| compound | space group | method | mean net atomic charge of Ca from Bader analysis [e] | mean net atomic charge of Mg from Bader analysis [e] |
|---|---|---|---|---|
| CaMg | Pm-3m, #221 | r2SCAN | 1.20 | -1.20 |